Simulation summary

Formula	Space group	Case	Theory	Result
rhombohedral MgHf$_2$C (magnesium hafnium carbide)	No. 160	-	HSE06 hybrid DFT	density of states within about 0.2 eV of the Fermi energy 0.457 states/eV per atom; ⟨v$_F$⟩ 4.530 10⁵ m/s
cubic BaPt$_4$Cd intermetallic	No. 216	-	r2SCAN meta-GGA	density of states within about 0.2 eV of the Fermi energy 0.703 states/eV per atom
cubic LiAlSn intermetallic	No. 216	on the lattice of LiAlGe	AM05	density of states within about 0.2 eV of the Fermi energy 0.044 states/eV per atom; G$_{VRH}$ 40.69 GPa; polycrystalline Young's modulus (Hill) 107.9 GPa; elastic stiffness c11 141.3 GPa; elastic stiffness c12 84.72 GPa; elastic stiffness c44 51.93 GPa
infinite-layer CuO$_2$Sr	No. 123	+0.75% uniaxial strain along [100]	HSE06 hybrid DFT	density of states within about 0.2 eV of the Fermi energy 0.141 states/eV per atom; strain energy per atom 0.398 meV/atom; uniaxial normal stress (compression negative) 1.277 GPa